Calculated properties

| crystal | symmetry | case | method | remark | result |
|---|---|---|---|---|---|
| orthorhombic Si2N2O | Cmc2_1 | B_Si–N_O center, charge -1, spin 1/2, about C1 symmetry, nucleus: N with 1 B at 1.60 Å and 2 Si at 1.71 Å, 2.52 Å from the atom with the most spin | r2SCAN on HSE06 geometries | in a test radical the isotropic part was over 25% off the all-electron value | ¹⁴N isotropic hyperfine coupling constant 6.09 MHz; dipolar hyperfine coupling T of ¹⁴N (A∥ = A_iso + 2T) 2.56 MHz |
| AlN | - | Pt_Al, charge 0, spin 3/2, about C3v symmetry, nucleus: N with 4 Al at 1.89 to 1.91 Å, 3.11 Å from the atom with the most spin | PBEsol on HSE06 geometries | - | ¹⁴N isotropic hyperfine coupling constant 2.18 MHz; dipolar hyperfine coupling T of ¹⁴N (A∥ = A_iso + 2T) 0.50 MHz; quadrupolar coupling constant CQ for nitrogen-14 0.06 MHz; site spin magnetisation (Voronoi-cell integration) 0.034 electrons |